First-principles data

Crystal, Space group, System, Method, mh* (harmonic average over directions) [mₑ]
Ga4ScYN6, Cm, +2.4% biaxial strain in the (001) plane, GLLB-SC, 1.356